First-principles data

Crystal & Space group & Functional & Remark & Result & measured \\
\hline
CdHg5Se6 & Pm, monoclinic & DFT-PBE & - & ρ 7.206 g/cm3; average nearest-neighbor distance ⟨dNN⟩ 2.702 angstrom; unit cell dimension a 7.650 angstrom; b lattice parameter 4.424 angstrom; length of lattice vector c 10.82 angstrom; β (conventional cell) 90.06 ° & - \\
Co3NiAg4Cu8 & P3m1, trigonal & DFT-r2SCAN & - & ρ 9.401 g/cm3; average nearest-neighbor distance ⟨dNN⟩ 2.541 angstrom; unit cell dimension a 5.271 angstrom; length of lattice vector c 8.626 angstrom; average distance between Co and its 12 nearest neighbours 2.643 angstrom; average distance between Ni and its 12 nearest neighbours 2.638 angstrom & - \\
InGa3O6 & R3 & DFT-PBE & - & ρ 6.462 g/cm3; average nearest-neighbor distance ⟨dNN⟩ 1.975 angstrom; unit cell dimension a 5.189 angstrom; length of lattice vector c 13.88 angstrom; average distance between Ga and its 6 nearest neighbours 2.040 angstrom; average distance between In and its 6 nearest neighbours 2.199 angstrom & - \\
BAl3P4 & Cc & DFT-r2SCAN & - & ρ 2.478 g/cm3; average nearest-neighbor distance ⟨dNN⟩ 2.174 angstrom; unit cell dimension a 12.88 angstrom; b lattice parameter 7.449 angstrom; length of lattice vector c 6.372 angstrom; β (conventional cell) 109.0 ° & - \\
Ti4Ge2Ni5Si & C2, monoclinic & DFT-PBEsol & - & ρ 6.952 g/cm3; average nearest-neighbor distance ⟨dNN⟩ 2.425 angstrom; unit cell dimension a 8.999 angstrom; b lattice parameter 7.734 angstrom; length of lattice vector c 4.539 angstrom; β (conventional cell) 95.46 ° & - \\
SnHf2O6 & C222, orthorhombic & DFT-PBEsol & - & ρ 4.383 g/cm3; average nearest-neighbor distance ⟨dNN⟩ 1.931 angstrom; unit cell dimension a 6.080 angstrom; b lattice parameter 10.63 angstrom; length of lattice vector c 6.703 angstrom; average distance between Hf and its 4 nearest neighbours 1.931 angstrom & - \\
Ta4SiC3 & Pm-3m, cubic & DFT-PBE & - & ρ 12.90 g/cm3; average nearest-neighbor distance ⟨dNN⟩ 2.332 angstrom; average distance between C and its 6 nearest neighbours 2.332 angstrom; average distance between Si and its 6 nearest neighbours 2.332 angstrom & - \\
ordered Mg0.75Zn0.25S & P-43m, cubic & DFT-PBE & - & ρ 2.479 g/cm3; average nearest-neighbor distance ⟨dNN⟩ 2.411 angstrom; unit cell dimension a 5.631 angstrom; average distance between Zn and its 4 nearest neighbours 2.383 angstrom; average distance between Mg and its 4 nearest neighbours 2.457 angstrom & - \\
cubic K2ReCl6 & - & DFT-PBE & not the ground state & ρ 3.156 g/cm3; average nearest-neighbor distance ⟨dNN⟩ 2.632 angstrom; unit cell dimension a 10.01 angstrom; mean nearest-neighbour distance of Cl 2.371 angstrom & density = 3.34 g/cm³, a = 9.86 Å (K2PtCl6 type) \\
InGaO3 & R3c, rhombohedral & DFT-PBEsol & - & ρ 6.997 g/cm3; average nearest-neighbor distance ⟨dNN⟩ 1.978 angstrom; unit cell dimension a 5.264 angstrom; length of lattice vector c 13.80 angstrom; average distance between In and its 6 nearest neighbours 2.184 angstrom; average distance between Ga and its 6 nearest neighbours 2.023 angstrom & - \\
LaNbGe3 & P63/mmc, hexagonal & DFT-PBEsol & - & ρ 7.390 g/cm3; average nearest-neighbor distance ⟨dNN⟩ 2.692 angstrom; unit cell dimension a 6.356 angstrom; length of lattice vector c 5.777 angstrom; average distance between Nb and its 6 nearest neighbours 2.633 angstrom & - \\
Hg2TeSe & P-4m2 & DFT-PBEsol & - & ρ 7.956 g/cm3; average nearest-neighbor distance ⟨dNN⟩ 2.715 angstrom; average distance between Te and its 4 nearest neighbours 2.796 angstrom; average distance between Se and its 4 nearest neighbours 2.689 angstrom & - \\
Mg9ZnCd2O12 & C2/m & DFT-PBE & - & ρ 4.692 g/cm3; average nearest-neighbor distance ⟨dNN⟩ 2.135 angstrom; unit cell dimension a 5.320 angstrom; b lattice parameter 9.214 angstrom; length of lattice vector c 10.28 angstrom; β (conventional cell) 99.93 ° & - \\
Pb3Si2GeC6 & P31m, trigonal & DFT-PBE & - & ρ 7.745 g/cm3; average nearest-neighbor distance ⟨dNN⟩ 2.000 angstrom; unit cell dimension a 5.956 angstrom; length of lattice vector c 5.740 angstrom; average distance between Si and its 4 nearest neighbours 1.979 angstrom; average distance between Ge and its 4 nearest neighbours 2.112 angstrom & - \\
ordered Hf1.5Zr1.5CN2 & Pm, monoclinic & DFT-r2SCAN & - & ρ 10.16 g/cm3; average nearest-neighbor distance ⟨dNN⟩ 2.273 angstrom; unit cell dimension a 5.632 angstrom; b lattice parameter 3.248 angstrom; length of lattice vector c 7.948 angstrom; β (conventional cell) 90.03 ° & - \\
SnTiO4 & P312, trigonal & DFT-r2SCAN & - & ρ 2.596 g/cm3; average nearest-neighbor distance ⟨dNN⟩ 1.835 angstrom; unit cell dimension a 5.848 angstrom; length of lattice vector c 9.959 angstrom; average distance between Sn and its 4 nearest neighbours 1.930 angstrom & - \\
Pb3GeTeSe3 & Cm, monoclinic & DFT-PBE & - & ρ 7.104 g/cm3; average nearest-neighbor distance ⟨dNN⟩ 2.840 angstrom; unit cell dimension a 8.954 angstrom; b lattice parameter 8.899 angstrom; length of lattice vector c 6.212 angstrom; β (conventional cell) 90.07 ° & - \\
CoCu3 & Pm-3m, cubic & DFT-PBE & - & ρ 8.811 g/cm3; average nearest-neighbor distance ⟨dNN⟩ 2.552 angstrom; unit cell dimension a 3.610 angstrom; average distance between Cu and its 12 nearest neighbours 2.552 angstrom; average distance between Co and its 12 nearest neighbours 2.552 angstrom & - \\
AlInN2 & Pmc21 & DFT-r2SCAN & - & ρ 5.519 g/cm3; average nearest-neighbor distance ⟨dNN⟩ 1.956 angstrom; average distance between In and its 4 nearest neighbours 2.156 angstrom; average distance between Al and its 4 nearest neighbours 1.906 angstrom & - \\
Mg3Cd3Zn6Se11S & P31m, trigonal & DFT-PBEsol & - & ρ 4.821 g/cm3; average nearest-neighbor distance ⟨dNN⟩ 2.470 angstrom; unit cell dimension a 7.082 angstrom; length of lattice vector c 13.50 angstrom; average distance between S and its 4 nearest neighbours 2.410 angstrom; average distance between Se and its 4 nearest neighbours 2.526 angstrom & - \\
ordered W0.5Mo0.5TeSe & Pm, monoclinic & r²SCAN+D3(BJ) & - & ρ 8.286 g/cm3; average nearest-neighbor distance ⟨dNN⟩ 2.591 angstrom; unit cell dimension a 5.905 angstrom; b lattice parameter 3.414 angstrom; length of lattice vector c 13.78 angstrom; β (conventional cell) 91.72 ° & - \\
ordered HgAl0.5In1.5Te4 & C2, monoclinic & DFT-PBEsol & - & ρ 6.305 g/cm3; average nearest-neighbor distance ⟨dNN⟩ 2.745 angstrom; unit cell dimension a 8.829 angstrom; b lattice parameter 12.11 angstrom; length of lattice vector c 8.834 angstrom; β (conventional cell) 90.00 ° & - \\
Te2MoO9 & P-3m1, trigonal & DFT-PBE & - & ρ 5.009 g/cm3; average nearest-neighbor distance ⟨dNN⟩ 1.896 angstrom; unit cell dimension a 5.370 angstrom; length of lattice vector c 6.572 angstrom; average distance between Te and its 6 nearest neighbours 1.900 angstrom & - \\
Sb7AsS12 & Pm & PBE+D3(BJ) & - & ρ 4.704 g/cm3; average nearest-neighbor distance ⟨dNN⟩ 2.514 angstrom; unit cell dimension a 10.94 angstrom; b lattice parameter 3.805 angstrom; length of lattice vector c 11.13 angstrom; β (conventional cell) 90.33 ° & - \\